First-principles data

hfac ligand loss on Ir(111) (IrO(hfac)* → IrO* + hfac*) (hfac: hexafluoroacetylacetonate) was studied in rev-vdW-DF2, where its stretched Ir-O bond length in the TS geometry (bond breaking) equals 2.25 Å, its modulus of the imaginary harmonic frequency of the transition structure on a rigid slab equals 41 cm-1, its Bader charge on the adsorbate in the transition state (net) equals -0.67 e and its ZPE difference between transition state and initial state equals -0.02 eV.